r2SCAN gives Ni5Cu [P4/mmm] a V/N of 11 A^3/atom.
PET-OMat-S (machine-learned potential) predicts that LaFeRhSi2 [#22] has a V/N of 17 A^3/atom.